{"formula": "monoclinic MgCd3S3Se", "sg": "Cm", "xc": "vdW-DF-C09", "volume [Å3/atom]": 25.0}
{"formula": "tetragonal Li2MgZnAs2", "sg": "P-4m2", "xc": "GAM", "enthalpy of formation [eV/atom]": -0.20}